Computed values

Formula  Space group  Method  States at the Fermi level [per eV per atom]
PdCu2Zn  I-4m2  DFT-r2SCAN  0.25